| compound | theory | work of separation [J m-2] | shortest nearest-neighbor distance across the interface [Å] | dipole potential step across the interface [eV] |
|---|---|---|---|---|
| ZnSe(110) (F-43m) on AgAlS2(101) (I-42d) | r²SCAN+rVV10 | 0.409 | 2.27 | -0.416 |
| GaSe(0001) (P-6m2) on YCuS2(100) (Pnma) | r²SCAN+rVV10 | 0.248 | 3.41 | -0.253 |